When RbCoO$_{2}$ (I$\bar{4}$2d) is calculated with r²SCAN+U, the maximum on-site magnetic moment is 2.73 μ_B, the magnetisation μ$_{0M}$ is 0.00 T and the min(E$_{non}$-FM) − E$_{FM}$ is -289 meV per magnetic atom. We ran r²SCAN+U on CuNiF$_{5}$ (C2) and found that its min(E$_{non}$-FM) − E$_{FM}$ is -99 meV per magnetic atom. We ran r²SCAN+rVV10 on K2Te3 (Cmc21) and found that its net magnetization is 0.00 μB/atom. When Li$_{4}$MgWO$_{6}$ (C2) is calculated with r²SCANh, the calculated minimum direct band gap is 4.79 eV, the calculated E$_{g}$^SOC is 4.65 eV, the theoretical density is 5.14 g/cm³ and the E$_{hull}$ (compound itself excluded from the hull) is 10 meV/atom.